Computed values

Crystal; Symmetry; System; Functional; Remark; Result
4H-SiC; -; iron in an interstitial position, direction-averaged, 4H stacking, 1 × 10²⁰ uncharged defects per cm³, 2 unpaired e⁻ per defect; PBEsol (partly with r2SCAN force constants) + T-matrix and Boltzmann transport; "the same calculation in r2SCAN missed its lab check; leaves out scattering by the defect's spin or reorientation; from a small supercell, whose images affect the defect strongly; rough, as its distortion may be an artifact of one k-point"; "kL (T = 300 K, boundary scattering length 20 nm) 21.9 W/m-K; kL (T = 300 K, boundary scattering length 100 nm) 41.8 W/m-K; kL (T = 300 K, boundary scattering length 1000 nm) 69.7 W/m-K"
cubic BN; -; zinc on the boron site, net charge -1 per defect, number density 1 x 10^20/cm^3, scattering by free charge carriers excluded; r2SCAN + T-matrix and Boltzmann transport; "this method missed its lab check on dopants that give free carriers; the defect's scattering is probably a little low"; lattice thermal conductivity κL at room temperature including only the force-constant perturbation of the defect 497 W/m-K
zinc-blende AlSb; -; arsenic on the aluminum site, neutral, defect concentration 1 × 10²⁰ cm⁻³; PBEsol (partly with r2SCAN force constants) + T-matrix and Boltzmann transport; "the same calculation in r2SCAN missed its lab check; from a small supercell, whose images affect the defect strongly"; "lattice thermal conductivity κL at room temperature in the mass-only approximation for defect scattering 33.8 W/m-K; lattice thermal conductivity κL at room temperature including only the force-constant perturbation of the defect 17.9 W/m-K"
3C-GaP; -; lanthanum on the gallium site, electrically neutral; HSE06 (partly with r2SCAN force constants) + T-matrix and Boltzmann transport; "the same calculation in r2SCAN missed its lab check; from a small supercell, whose images affect the defect strongly"; "300 K lattice thermal conductivity at a defect density of 1E17 cm-3 113 W/m-K; lattice component of the thermal conductivity at room temperature with 1 × 10¹⁸ defects per cm³ 105 W/m-K; κph (T = 300 K, n_def = 1 × 10¹⁹ cm⁻³) 72.0 W/m-K; lattice thermal conductivity at room temperature for a defect concentration of 1 × 10²⁰ cm⁻³ 29.8 W/m-K; 300 K lattice thermal conductivity at a defect density of 1E21 cm-3 9.49 W/m-K"
diamond-cubic Ge; -; hafnium at a substitutional site, uncharged, Hf shifted off its lattice site, akin to an interstitial next to a vacancy, 1E20 defects per cm³; r2SCAN + T-matrix and Boltzmann transport; "this method missed its lab check; rough, as its electronic state depends on the k-points"; "lattice thermal conductivity κL at room temperature in the mass-only approximation for defect scattering 42.0 W/m-K; lattice thermal conductivity κL at room temperature including only the force-constant perturbation of the defect 17.3 W/m-K"
MgO; Fm-3m, #225; phosphorus on the magnesium site, net charge +3 per defect, number density 1 x 10^20/cm^3, scattering by free charge carriers excluded; PBEsol (partly with r2SCAN force constants) + T-matrix and Boltzmann transport; "the same calculation in r2SCAN missed its lab check on dopants that give free carriers; the defect's scattering is probably a little low"; lattice thermal conductivity κL at room temperature including only the force-constant perturbation of the defect 42.1 W/m-K
zinc-blende GeSi; -; fluorine in an interstitial position, modeled as ordered, q = -1 defects at 1E20/cm³, no phonon scattering by electrons or holes; r2SCAN + T-matrix and Boltzmann transport; "this method missed its lab check on dopants that give free carriers; the real, disordered material conducts heat much less well"; κL (300 K, massless defect, IFC perturbation only) 92.7 W/m-K
hexagonal GaN; -; aluminum on the gallium site, charge state 0, defect concentration 1×10²⁰ cm⁻³, orientational average; PBEsol (partly with r2SCAN force constants) + T-matrix and Boltzmann transport; the same calculation in r2SCAN missed its lab check; "lattice thermal conductivity κL at room temperature in the mass-only approximation for defect scattering 167 W/m-K; lattice thermal conductivity κL at room temperature including only the force-constant perturbation of the defect 217 W/m-K"